First-principles data

CdIn₄As₄S(112̄0) (space group R3m), thickness t = 4.3 Å / GGA-PBE / surface energy: 0.33 J/m²
In2AlP2Sb (space group Imm2), (010) surface, 4.2 Å film / PET-OMat-S (machine-learned potential) / surface energy: 0.44 J/m²
TaNbW₂Mo₂(010) (space group Amm2), thickness t = 6.8 Å / SevenNet-0 (machine-learned potential) / surface energy: 2.87 J/m²
GeSn₂N₄(010) (space group P2₁/m), thickness t = 8.3 Å / GGA-PBEsol / surface energy: 1.69 J/m²
Mg₃Zn₂O₅(100) (space group C2/m), thickness t = 17.3 Å / GGA-PBEsol / surface energy: 2.66 J/m²
Mo3TlTe3 (space group P63/m), (0001) surface, 9.1 Å film / GGA-PBEsol / surface energy: 0.91 J/m²
MoSi (space group P213), (001) surface, 9.8 Å film / SevenNet-0 (machine-learned potential) / surface energy: 1.68 J/m²
Hg₃ZnSe₂Te₂(010) (space group Cm), thickness t = 6.6 Å / GGA-PBEsol / surface energy: 0.22 J/m²
CdCuGe(010) (space group Ima2), thickness t = 6.3 Å / GGA-PBEsol / surface energy: 0.88 J/m²
Sc₂TiSiO₇(010) (space group Cm), thickness t = 13.1 Å / rev-vdW-DF2+U (remark: doubtful: it includes the strain energy of another functional's geometry) / surface energy: 1.39 J/m²
BaH2 (space group Pnma), (100) surface, 13.3 Å film / vdW-DF-cx (remark: doubtful: it includes the strain energy of another functional's geometry) / surface energy: 0.56 J/m²
ZrS₂ (zirconium(IV) sulfide) (space group Pca2₁), (100) slab, thickness t = 9.6 Å / LDA (remark: doubtful: it includes the strain energy of another functional's geometry) / surface energy: 1.13 J/m²
TiFe3Co2 (space group Cmmm), (100) surface, 8.0 Å film / PET-OMat-S (machine-learned potential) / surface energy: 2.32 J/m²
Al3PAsSb (space group P3m1), (11-20) surface, 6.2 Å film / LDA (remark: doubtful: it includes the strain energy of another functional's geometry) / surface energy: 0.86 J/m²
LiFeP(100) (space group P4/nmm), thickness t = 7.3 Å / GGA-PBEsol (remark: doubtful) / surface energy: 1.87 J/m²
B1 zinc(II) oxide(001), thickness t = 4.3 Å / MS2 (remark: doubtful: it includes the strain energy of another functional's geometry) / surface energy: 0.76 J/m²
CoCu(112̄0) (space group P6̄m2), thickness t = 4.9 Å / WC (remark: doubtful: it includes the strain energy of another functional's geometry) / surface energy: 2.61 J/m²
Mg₃ZnO₄(100) (space group I4/mmm), thickness t = 6.4 Å / LDA (remark: doubtful: it includes the strain energy of another functional's geometry) / surface energy: 1.35 J/m²
VMoN₂(101̄0) (space group P3̄m1), thickness t = 4.8 Å / LDA (remark: doubtful: it includes the strain energy of another functional's geometry) / surface energy: 2.64 J/m²
PtCoO₂(112̄0) (space group R3̄m), thickness t = 4.2 Å / PBE+U (remark: doubtful: it includes the strain energy of another functional's geometry) / surface energy: 1.78 J/m²
TiNbGa₂(110) (space group Pmmm), thickness t = 9.1 Å / PW91 (remark: doubtful: it includes the strain energy of another functional's geometry) / surface energy: 1.34 J/m²
alpha-quartz silicon dioxide(0001) (space group P3₂21), thickness t = 5.5 Å / vdW-DF-cx (remark: doubtful: it includes the strain energy of another functional's geometry) / surface energy: 2.47 J/m² [observed: SiO2 (quartz, P3121): mean surface energy = 0.78 J/m² (powder)]
HfSnO₄(010) (space group Cmmm), thickness t = 10.4 Å / PET-OMat-S (machine-learned potential) / surface energy: 1.25 J/m²
Na₂TaNbO₆(112̄0) (space group R3̄), thickness t = 5.5 Å / GGA-PBEsol / surface energy: 0.85 J/m²
HfTi₂N₃(101̄0) (space group P3̄m1), thickness t = 5.4 Å / GGA-PBE / surface energy: 2.57 J/m²
Ni₂InSn(110) (space group Fm3̄m), thickness t = 9.0 Å / PET-OMAD-S (machine-learned potential) / surface energy: 0.68 J/m²
LiInSe2 (space group Pna21), (010) surface, 12.8 Å film / PBE+D3 (remark: doubtful: it includes the strain energy of another functional's geometry) / surface energy: 0.50 J/m²
C54-titanium disilicide(010), thickness t = 10.2 Å / PET-MAD-S 1.6 (machine-learned potential) / surface energy: 2.03 J/m²
NbP (niobium phosphide) (space group I4₁md), (110) slab, thickness t = 7.0 Å / LDA (remark: doubtful: it includes the strain energy of another functional's geometry) / surface energy: 2.65 J/m²
LaNiC2 (space group Amm2), (010) surface, 4.6 Å film / r²SCAN (remark: doubtful: it includes the strain energy of another functional's geometry) / surface energy: 1.69 J/m²
Hg₂PBr(112̄0) (space group R3m), thickness t = 4.3 Å / LDA / surface energy: 0.25 J/m²
Mo₄Re(100) (space group C2/m), thickness t = 19.1 Å / optB88-vdW (remark: doubtful: it includes the strain energy of another functional's geometry) / surface energy: 3.20 J/m²